{"formula": "amorphous InGaZnO4 (cooled at 270 K/ps)", "case": "Ga atom (bonded to 4 O; to 5 O without the defect; 2.38 Å from the defect) at an O vacancy holding two H (charge +2; as one H on metal and a hydroxyl; the missing O was bonded to 2 Ga and 1 Zn; nearest metals Ga at 1.8 Å, Zn at 1.9 Å, Ga at 2.4 Å, In at 2.8 Å and Zn at 3.6 Å)", "xc": "DFT-r2SCAN", "remark": "not checked against measurements; a learned potential made the glass; includes a lasting rearrangement of the glass; without the cell's charged background, about 0.2 eV higher per unit of positive charge; with the core hole its sign may differ", "initial-state ΔBE(Ga 1s) vs. the Ga mean in the defect-free film [eV]": 0.09, "initial-state contribution to the Ga 1s binding energy shift, referenced to the same atom with no defect present [eV]": 0.31}
{"formula": "amorphous Ga2O3", "case": "Ga atom (bonded to 5 O; 3.85 Å from the defect) at an O vacancy (charge 0; the missing O was bonded to 3 Ga; nearest metals Ga at 1.7 Å, Ga at 1.9 Å, Ga at 3.1 Å, Ga at 3.2 Å and Ga at 3.7 Å)", "xc": "DFT-r2SCAN", "remark": "not checked against measurements; a learned potential made the glass; includes a lasting rearrangement of the glass; with the core hole its sign may differ", "initial-state ΔBE(Ga 1s) vs. the Ga mean in the defect-free film [eV]": -0.04, "initial-state contribution to the Ga 1s binding energy shift, referenced to the same atom with no defect present [eV]": -0.11}